With r²SCAN50, we obtain for trigonal Ca₂SnTe₃ (P-3m1) a calculated electronic band gap of 3.6 eV.
Calculations on tetragonal N₄Ti₄V (I4/m) with BEEF-vdW yield a calculated electronic band gap of 0.0 eV.